DFT results

1. RbAuS2 in P4/mbm: r2SCAN+rVV10 volume 26 Å³ per atom
2. Co2 Ga3 Ti3 in P-62m: r2SCAN+rVV10 density of states within about 0.2 eV of the Fermi level 0.447 states/eV per atom